intermetallic Nb₂Ta₃ (C2/m, #12) / HISS / lowest zone-center optical phonon frequency (negative if imaginary) 69.84 cm-1
Ca₂VN₃ (calcium vanadium nitride) (C2/c, #15) / r²SCAN / lowest zone-center optical phonon frequency (negative if imaginary) -273.4 cm-1
K2Li2SeTe (P4mm), -1.2% uniaxial strain along [110] / LDA / lowest zone-center optical phonon frequency (negative if imaginary) 81.18 cm-1 / relative permittivity ε_r (electronic contribution, averaged over directions) 4.476 / directionally averaged long-wavelength refractive index 2.116
Cd5SSe2Te2 (R3m) / GGA-PBEsol / lowest zone-center optical phonon frequency (negative if imaginary) 36.08 cm-1